Calculated properties

| Crystal | Symmetry | Case | lab value | Functional | Remark | Result |
|---|---|---|---|---|---|---|
| CaPb2SnTe4 | P2/m | - | - | DD-RSH-CAM | - | calculated smallest direct gap 0.744 eV |
| ZnCd3Se2Te2 | Cmm2 | - | - | PBEsol | - | calculated smallest direct gap 0.478 eV |
| Ga<sub>3</sub>B<sub>2</sub>As<sub>4</sub>Sb | #44 | - | - | HSE06 | doubtful | calculated smallest direct gap 0.295 eV |
| Cs<sub>2</sub>KInBr<sub>4</sub> | #10 | - | - | HISS | - | calculated smallest direct gap 4.197 eV |
| carbon diselenide | #15 | - | - | MGGAC | - | calculated smallest direct gap 2.448 eV |
| InGa3As4 | Pm | - | In0.25Ga0.75As (alloy, F-43m): band gap 1.18 eV (film, strained on GaAs, optical measurement) | evGW0@r²SCAN | - | calculated smallest direct gap 0.942 eV |
| CuHg<sub>2</sub>AlSe<sub>4</sub> | #121 | - | - | HSE06 | - | calculated smallest direct gap 0.903 eV; hole mass (harmonic mean over directions) 0.208 m_e |
| FrYSe<sub>2</sub> | #166 | - | - | mBEEF | - | calculated smallest direct gap 2.989 eV |
| weberite-type La<sub>3</sub>TaO<sub>7</sub> | - | -0.5% uniaxial strain along [100] | unstrained La3TaO7 (orthorhombic weberite, Cmcm): band gap 4.6 eV | evGW0@r²SCAN | - | calculated smallest direct gap 5.729 eV |
| Rb<sub>3</sub>ClBr<sub>2</sub> | #164 | on the lattice of Cs3ClBr2 | - | HSE06 | - | calculated smallest direct gap 5.079 eV |
| Be<sub>2</sub>Cd<sub>3</sub>Se<sub>5</sub> | #160 | on the lattice of Be2Zn3Se5 | - | LAK | - | calculated smallest direct gap 2.273 eV |
| CsLaO<sub>2</sub> | #194 | on the lattice of FrLaO2 | - | r²SCAN | - | calculated smallest direct gap 3.360 eV |